ZnPdTi (space group Ama2, no. 40) | DFT-r2SCAN | free-carrier plasma frequency 2.56 eV | root-mean-square Fermi velocity 3.01 ×10⁵ m/s | figure of merit ρ0λ 23.1 ×10⁻¹⁶ Ω m² | ħω_p,min 1.74 eV | largest principal plasma frequency 3.29 eV | resistivity scaling figure of merit ρλ for the best axis 14.5 ×10⁻¹⁶ Ω m²
Pt8Zn (space group I4/mmm) | DFT-r2SCAN | mean imaginary dielectric constant ε₂ due to interband transitions at wavelengths of 800 to 2500 nm 57
Au6Cu5Ti (space group Immm, no. 71) | DFT-r2SCAN | color coordinate L* 87 | colour parameter a* -2 | colour coordinate b* 3 | chroma in the CIE L*a*b* colour space 4
Zn3Fe (space group P63/mmc, no. 194) | DFT-r2SCAN | free-carrier plasma frequency 3.12 eV | root-mean-square Fermi velocity 3.97 ×10⁵ m/s | figure of merit ρ0λ 25.2 ×10⁻¹⁶ Ω m² | ħω_p,min 2.55 eV | largest principal plasma frequency 3.36 eV | resistivity scaling figure of merit ρλ for the best axis 22.6 ×10⁻¹⁶ Ω m²